iron nickel phosphide (FeNi₅P) in P4/mmm, #123
functional: r2SCAN+SOC
net magnetic moment μ: 0.72 μB/atom

barium copper nitride (BaCuN) in P4₂/mmc, #131, Lu_Ba center, on 1 of 8 sublattice sites
functional: HSE06
computed electronic gap between occupied and empty levels: 0.000 eV

barium hydride nitride (Ba₂NH) in R3m, #160, P_N center, on 1 of 7 sublattice sites
functional: BLYP
computed largest gap near E_F: 1.589 eV
computed electronic gap between occupied and empty levels: 1.589 eV

TaNbAgS4 in P3m1, sheet, 2 layers
functional: LDA
near-Fermi-level density of states (DOS, window half-width ≈ 0.2 eV): 0.406 states/eV per atom

magnesium carbodiimide (MgCN₂) in R-3m, #166, Se_N center, on 1 of 32 sublattice sites
functional: LDA
remark: doubtful: it includes the strain energy of another functional's geometry
ΔE_sub: 5.68 eV

La2Cu3Ga in Fmmm
functional: LDA
near-Fermi-level density of states (DOS, window half-width ≈ 0.4 eV): 0.846 states/eV per atom

ScTi2Ru3 in P4/mmm, neutral Sc vacancy, 54-atom cell, from the pure elements
functional: HSE06
remark: doubtful: it includes the strain energy of another functional's geometry
defect formation energy: 5.17 eV

TaAsTe in Immm, (100) surface, 3.6 Å film
functional: HSE06
computed VBM–CBM gap: 0.00 eV

Mg-Sc-Au compound MgSc₂Au in P4/mmm, #123, Ag_Mg center, 25% Ag-doped
functional: r2SCAN
near-Fermi-level density of states (DOS, window half-width ≈ 0.4 eV): 0.631 states/eV per atom

LaPtAlSi2 in I4mm, (100) surface, 6.5 Å film
functional: rev-vdW-DF2
work function: 4.07 eV

(010)-oriented CSi₆Sn surface in Cm, #8, 9.1 Å thick
functional: TPSS
remark: doubtful: it includes the strain energy of another functional's geometry
surface energy: 0.90 J m⁻²

Ti-Fe-Ru-Al compound Ti₄FeRu₃Al₈ in P-43m, #215
functional: r2SCAN
computed VBM–CBM gap: 0.53 eV